According to transition-state theory on rev-vdW-DF2//r2SCAN+rVV10, the reaction IiPr → C9H15N2* + H* (by C-H scission, on the surface's metal atoms; IiPr = 1,3-diisopropylimidazol-2-ylidene) on pristine TiN(100) (1.16 nm² supercell, gas pressure 10 Pa) (remark: this method missed its lab check on sticking probabilities; crowded by its periodic images) has an Arrhenius activation energy for reaction from the adsorbed state (250 °C) of 1.53 eV and a lg(k/s⁻¹) for the reaction starting from the adsorbed state, 250 °C of -2.5.

According to transition-state theory on r2SCAN+rVV10, the reaction O-H* + HfCp2Cl2 → O-Hf(C5H5)2Cl* + HCl (HfCp2Cl2 = dichlorobis(cyclopentadienyl)hafnium) at a full inhibitor layer of acetylacetone (enol) (bound by Hacac + OH* → C5H7O2* + H2O; 3.3 per nm²) on a-HfO2 with an OH site density of 6.7 sites/nm² (1.19 nm² supercell, gas pressure 10 Pa) (remark: not checked against measurements; from a constrained structure, not a true saddle; one patch of a glass that a learned potential made; the final products' energy is unknown; with estimated vibrations) has a log10(r_net / s⁻¹) per site at 150 °C, competing reactions neglected of -34.5, a log10(r_net / s⁻¹) per site at 250 °C, competing reactions neglected of -28.0 and a log10(r_net / s⁻¹) per site at 350 °C, competing reactions neglected of -23.5.

At the r2SCAN+rVV10 level, wurtzite Al0.83Sc0.17N with Ga on 50% of the cation sites (stress-free, one quasi-random Ga24Al16Sc8N48 cell) shows an effective coordination number of N of 3.9 and a mean bond length at N sites of 1.944 Å.

At the HSE06 on r2SCAN geometries level, an O vacancy (charge +1; the missing O was bonded to 4 In; nearest metals In at 1.9 Å, In at 2.1 Å, In at 2.4 Å, In at 2.9 Å and In at 3.7 Å) in amorphous In-Zn oxide (In:Zn = 5:1) (remark: not checked against measurements; a learned potential made the glass; it may ionize in a larger cell; this form is never the stable one in HSE06) shows an overall ESR hyperfine broadening from In, Ga and H nuclei (standard deviation σ) of 345.2 mT, an overall ESR hyperfine broadening from In, Ga and H nuclei (standard deviation σ, single dominant nucleus excluded) of 58.4 mT and a participation ratio P of the spin distribution (~170-atom cell, whole cell = 1) of 0.046.

At the HSE06 on r2SCAN geometries level, an O atom (bonded to 2 In and 2 Zn at 1.98 to 2.09 Å) in amorphous In-Zn-O with In:Zn = 1:2 (undefected host, quenched structure no. 2) (remark: such values missed their lab check; a learned potential made the glass) shows a ¹⁷O C_Q of 2.15 MHz.

At the harmonic transition-state theory on optB88-vdW//rev-vdW-DF2 level, the reaction CH3NC(CH3)NC* + O* → CH2NC(CH3)NC* + OH* on Ru(10-15) (remark: the same calculation in rev-vdW-DF2 missed its lab check on barriers) shows a common logarithm of the rate constant of the forward reaction in s⁻¹ per site, at 200 °C and unit coverages of -2.4, a common logarithm of the rate constant of the forward reaction in s⁻¹ per site, at 300 °C and unit coverages of 0.2, a common logarithm of the rate constant of the forward reaction in s⁻¹ per site, at 400 °C and unit coverages of 2.1 and a log10 of the site-normalized backward rate constant in s⁻¹ at unit coverages, 300 °C of 0.4.

According to ωB97M-V//ωB97X-D3(BJ), the unimolecular decomposition ZrOCl⁻ → O⁻ + ZrCl in vacuum (remark: not checked against measurements; unsure, as CCSD(T) disagrees; spin-contaminated; a ground state's spin is unsure) has an energy of dissociation at 0 K of 7.86 eV.

At the r²SCAN level, Zn_Ga in gallium(III) nitride (GaN) (charge -1, atom: Ga with 4 N at 1.91 to 1.96 Å, 3.2 Å from the defect) shows a net Bader charge on Ga in the ground state of 1.61 e and a Δq_Bader(Ga) relative to the pristine bulk of 0.00 e.